DFT results

Crystal  System  Functional  Remark  Highest harmonic LVM wavenumber of the defect in a rigid host [cm⁻¹]  QTAIM charge of that F atom [e]
fluorine interstitial (F_i) in a-InGaZnO4 quenched at a rate of 270 K/ps  net charge -1, twofold-coordinated fluoride, Zn–F = 2.04 Å, In–F = 2.15 Å  r²SCAN  a learned potential made the glass  373  -0.79